{"formula": "InGaZnO₄ (amorphous, low density, 4.75 g/cm³)", "case": "Zn atom (bonded to 4 O; 3.86 Å from the defect) at an O vacancy (charge 0; the missing O was bonded to 1 In and 1 Ga; nearest metals In at 1.6 Å, Ga at 1.6 Å, In at 3.2 Å, Zn at 3.6 Å and Ga at 3.8 Å)", "xc": "LAK on r2SCAN geometries", "remark": "such values missed their lab check; a learned potential made the glass", "quadrupole coupling C_Q of ⁶⁷Zn [MHz]": 23.0}